formula; symmetry; method; calculated energy band gap [eV]; experiment
Mg2SiO4; Fd-3m; GLLB-SC; 8.8; Mg2SiO4 (forsterite, Pnma): band gap 8.7 eV (300 K, normal-incidence specular reflectance)